r²SCAN run on ScNbCN (P-3m1), 4 + 4 superlattice finished: formation energy from the elements = -1.28 eV per atom
GGA-PBEsol run on ZrSnSe2S2 (C2), 1 + 1 superlattice finished: formation energy from the elements = -0.65 eV per atom
optB88-vdW run on monoclinic AgCuIn2Te4 (Pm), 2 + 2 superlattice finished: cell volume per atom = 34.2 Å3/atom
WC run on Sr2Rh (Fm-3m) finished: density of states within about 0.4 eV of the Fermi energy = 0.713 states/eV per atom
DFT-LDA run on orthorhombic CdHgO2 (Pmma), 1 + 1 superlattice (remark: doubtful) finished: density of states within about 0.4 eV of the Fermi energy = 0.174 states/eV per atom
r²SCAN run on hcp Ag finished: bulk modulus K = 102 GPa; vs expt.: Ag (phase not stated): bulk modulus 103.6 GPa (293 K, cubic, from single-crystal elastic constants)
GGA-PBEsol run on hexagonal AsCdFr (P-6m2) finished: second-order elastic constant C33 = 37.95 GPa, second-order elastic constant C44 = 10.49 GPa, maximum zone-centre vibrational frequency of the computational cell = 185.6 cm⁻¹, Hill-averaged Poisson ratio = 0.262, polycrystalline longitudinal sound velocity = 2.736 km/s, transverse elastic wave velocity in the polycrystal = 1.555 km/s
GGA-PBEsol run on rhombohedral Pt3Zn2 (R-3m) finished: density of states within about 0.4 eV of the Fermi energy = 0.767 states/eV per atom